Within transition-state theory on r2SCAN+rVV10, the reaction EtSH → C2H5S* + H* (by C-H scission; EtSH = ethanethiol) on clean W(110) (1.13 nm² cell, gas at 10 Pa) (remark: this method missed its lab check on sticking probabilities; assumes that the H is carried off; with estimated vibrations) is found to have a log10 of the net rate per site in s⁻¹, ignoring competing reactions (150 °C) of 4.5, a log10 of the net rate per site in s⁻¹, ignoring competing reactions (250 °C) of 4.5, a log10 of the net rate per site in s⁻¹, ignoring competing reactions (350 °C) of 4.4 and a log10 of the net rate per site in s⁻¹, ignoring competing reactions (450 °C) of 4.4. Within transition-state theory on rev-vdW-DF2//r2SCAN+rVV10, the reaction O-H* + AlMe2(OiPr) → O-AlMe2* + iPrOH (AlMe2(OiPr) = isopropoxodimethylaluminium) at a full inhibitor layer of (dimethylamino)trimethylsilane (bound by SiMe3(NMe2) + H* → SiC3H9* + C2H7N; 2.8 per nm²) on amorphous SiO2 surface bearing 4.1 OH groups per nm² (1.45 nm² cell, gas at 10 Pa) (remark: not checked against measurements; one patch of a glass that a learned potential made; the slab has a lower form; with estimated vibrations) is found to have a log10 of the net rate per site in s⁻¹, ignoring competing reactions (150 °C) of -8.3, a log10 of the net rate per site in s⁻¹, ignoring competing reactions (250 °C) of -7.5 and a log10 of the net rate per site in s⁻¹, ignoring competing reactions (350 °C) of -7.0. Within transition-state theory on optB88-vdW//r2SCAN+rVV10, the reaction Ru(tmm)(CO)3 → C7H5O3Ru* + H* (by C-H scission; Ru(tmm)(CO)3 = tricarbonyl(trimethylenemethane)ruthenium) at a full inhibitor layer of hexanethiol (bound by HexSH → C6H13S* + ½ H2; 5.7 per nm²), less one molecule per cell, on clean Ru(0001) (1.57 nm² cell, gas at 10 Pa) (remark: not checked against measurements; assumes that the H is carried off; with estimated vibrations) is found to have a log10 of the net rate per site in s⁻¹, ignoring competing reactions (150 °C) of -10.6, a log10 of the net rate per site in s⁻¹, ignoring competing reactions (250 °C) of -8.8 and a log10 of the net rate per site in s⁻¹, ignoring competing reactions (350 °C) of -7.6. Within transition-state theory on HSE06-D3(BJ)//r2SCAN+rVV10, the reaction BuCCH → C6H10* (in which the surface's Si-N bond parts; BuCCH = 1-hexyne) on NH2/NH-terminated amorphous Si3N4 (4.3 NH2/nm², 4.3 NH/nm²) (1.16 nm² cell, gas at 10 Pa) (remark: r2SCAN+rVV10 missed its lab check on sticking probabilities; its edge-sharing tetrahedra may be unusually reactive; one patch of a glass that a learned potential made; the slab has a lower form; with estimated vibrations) is found to have a log10 of the net rate per site in s⁻¹, ignoring competing reactions (150 °C) of -18.1, a log10 of the net rate per site in s⁻¹, ignoring competing reactions (250 °C) of -14.8, a log10 of the net rate per site in s⁻¹, ignoring competing reactions (350 °C) of -12.6 and a log10 of the net rate per site in s⁻¹, ignoring competing reactions (450 °C) of -10.9.